compound & case & method & remark & atoms-in-molecules (AIM) charge on C in the ground state [e] & Bader charge on core-ionised C, counting the hole's positive charge [e] & core-hole-induced increase in the adsorbate's Bader electron count (overestimates CT) & difference between the highest and lowest initial-state C 1s shifts of like atoms [eV] \\
\hline
hydroxylated wurtzite ZnO(0001) with a bridging OH density of 5.6 × 10¹⁴ cm⁻² & C atom (in C2H6Ga; bonded to 3 H and Ga; one of 2 alike) of reacted GaMe3 (split into C2H6Ga (on O) and CH3 (on Zn)), coverage = 0.92/nm2 & r2SCAN on r2SCAN+rVV10 geometries & the slab has an unscreened polarization field; other products may be lower & -0.35 & -1.21 & 0.20 & 0.32 \\